First-principles data

Task: estimate the PBE+D3(BJ) result for In3GaTeSe3 (P3m1) (+0.75% shear strain between [11-20] and [1-100]).
Answer: E_strain 0.114 meV/atom and shear stress 0.162 GPa

Task: estimate the revPBE+D3(BJ) result for Ba₂AgSb (Fm-3m) (strained +2.25% in shear between [110] and [001]).
Answer: E_strain 1.255 meV/atom and shear stress 0.508 GPa

Q: What does GFN1-xTB (tight binding) give for PtCoNi₂Si₄ (Pm) (uniaxial strain ∥ [010]: +1.6%) (remark: doubtful: it relaxed to a cell whose proportions differ from the given one's by over 8%)?
A: The E_strain is 1.016 meV/atom and the axial stress under uniaxial loading (tensile positive) is 1.276 GPa.

Q: What does PW91 give for GaAlSb₂ (R3m) (strained +3.38% in shear between [1-100] and [11-20])?
A: The E_strain is 3.344 meV/atom and the shear stress is 1.052 GPa.

Q: What does DFT (r2SCAN) give for TaVN₂ (P-6) (uniaxial strain ∥ [1-100]: -0.75%)?
A: The E_strain is 0.827 meV/atom and the axial stress under uniaxial loading (tensile positive) is -3.178 GPa.

Q: What does MACE-MPA-0 (machine-learned potential) give for a two-dimensional crystal of WMoSe₄ (biaxial in-plane strain ε = +3%)?
A: The E_strain is 24.95 meV/atom and the average in-plane stress (tensile positive) is 3.813 N/m.

Task: estimate the PET-MAD-S 1.6 (machine-learned potential) result for vacancy-ordered layered perovskite Cs₃Bi₂Br₉ (uniaxial strain ∥ [1-100]: +4.5%).
Answer: E_strain 3.145 meV/atom and axial stress under uniaxial loading (tensile positive) 0.564 GPa

Q: What does DFT (PBEsol) give for Rb₂PdF₆ (Fm-3m) (under biaxial strain of -3% in the (001) plane)?
A: The E_strain is 3.578 meV/atom and the mean in-plane normal stress in the tension-positive convention is -1.087 GPa.

Q: What does DFT (PBEsol) give for LaY₃O₆ (Cm) (uniaxial strain ∥ [001]: +1.6%)?
A: The E_strain is 0.608 meV/atom and the axial stress under uniaxial loading (tensile positive) is 0.951 GPa.

Q: What does GFN1-xTB (tight binding) give for Al₂PAs (R3m) (uniaxial strain ∥ [0001]: +0.5%)?
A: The E_strain is 0.187 meV/atom and the axial stress under uniaxial loading (tensile positive) is 0.571 GPa.

Q: What does PET-OMat-S (machine-learned potential) give for CoNiAu₂Sn₄ (P2/m) (+3% (100) biaxial strain, out-of-plane dimension fixed)?
A: The E_strain is 20.53 meV/atom and the mean in-plane normal stress in the tension-positive convention is 5.062 GPa.

Task: estimate the CHGNet 0.3.0 (machine-learned potential) result for In3GaN4 (P3m1) (+2% biaxial strain in the (0001) plane, other dimensions held).
Answer: E_strain 8.870 meV/atom and mean in-plane normal stress in the tension-positive convention 4.516 GPa

Task: estimate the PET-OMAD-S (machine-learned potential) result for GaInAsSb (P3m1) (under biaxial strain of -0.75% in the (0001) plane).
Answer: E_strain 1.050 meV/atom and mean in-plane normal stress in the tension-positive convention -0.778 GPa

Task: estimate the MACE-MPA-0 (machine-learned potential) result for RuNbO₄ (Cmmm) (uniaxial strain ∥ [100]: +2.4%).
Answer: E_strain 5.135 meV/atom and axial stress under uniaxial loading (tensile positive) 5.795 GPa

Task: estimate the DFT (PBE) result for a two-dimensional crystal of CaSnO₂ (biaxial in-plane strain ε = -0.8%).
Answer: E_strain 0.862 meV/atom and average in-plane stress (tensile positive) -0.369 N/m

Q: What does DFT (r2SCAN) give for cinnabar-type CdTe (P3121) (+1.5% biaxial strain in the (0001) plane)?
A: The E_strain is 2.300 meV/atom and the mean in-plane normal stress in the tension-positive convention is 0.875 GPa.